First-principles data

compound	space group	system	method	result
magnesium cadmium mercury sulfide (Mg2CdHg4S7)	R3m	-	DFT (PBEsol)	atomic volume 24.4 Å^3/atom
YCo2B2	I4/mmm	-	WC	heat of formation -0.63 eV atom⁻¹
intermetallic LiTiZnGa	Pmmm	in the MgTiZnGa lattice	DFT (PBEsol)	density of states within about 0.2 eV of the Fermi energy 0.626 states/eV per atom; mean magnitude of the group velocity on the Fermi surface 3.516 10⁵ m/s; Drude plasma energy ħω_p averaged over directions 3.954 eV; mean ρ0 × λ over crystal directions 13.50 10⁻¹⁶ Ω m²
cesium sodium chloride (CsNaCl2)	P4/nmm	-	DFT (LDA)	me* 0.37 m_0
1T-platinum ditelluride	-	-2.4% (0001) biaxial strain	rev-vdW-DF2	density of states within about 0.2 eV of the Fermi energy 0.428 states/eV per atom; mean magnitude of the group velocity on the Fermi surface 5.187 10⁵ m/s; strain energy 13.83 meV per atom; half-trace of the in-plane stress tensor (compression negative) -3.528 GPa
Sn2S3Se	Pmn2_1	-	r²SCAN+D3(BJ)	lattice parameter a 3.701 Å; b-axis length 6.404 Å; c-axis lattice parameter 12.12 Å; mass per unit volume 4.771 g/cm3; average nearest-neighbor distance 2.592 Å; average distance from Se to its 3 nearest neighbors 2.677 Å
CsBrF2	R-3m	+0.75% biaxial strain in the (0001) plane	DFT (r2SCAN)	calculated bandgap 3.62 eV
intermetallic Ru2RhNiAl4	Pmm2	-3% [100] uniaxial strain, lateral dimensions fixed	DFT (PBEsol)	resistivity ρ at 300 K 5.0 μΩ-cm